Calculated properties

OFR2 run on Ir3Au [I4/mmm] finished: volume = 14.8 Å³ per atom
MACE-MPA-0 (machine-learned potential) run on TlGaAl3O8 [Cm] finished: shear modulus (Hill average) = 38.37 GPa, Young's modulus (Hill average) = 104.0 GPa, Poisson's ratio (Hill average) = 0.355, longitudinal speed of sound in a polycrystal = 5.473 km/s, transverse speed of sound in a polycrystal = 2.597 km/s, elastic Debye temperature = 393.0 K
HSE06+D3 run on C11H24Cl6Tl2Te2 [P-1] finished: volume = 13.8 Å³ per atom
MACE-MPA-0 (machine-learned potential) run on YHfNO2 [I2_12_12_1] finished: formation energy = -2.92 eV per atom